First-principles data

formula, case, theory, calculated max. energy gap near EF [eV], calculated HOMO-LUMO gap [eV]
kesterite BeCu2SnSe4, "substitutional bismuth on the tin site (Bi_{Sn}), 1-in-4 replacement", DFT-HSE06, 0.655, 0.000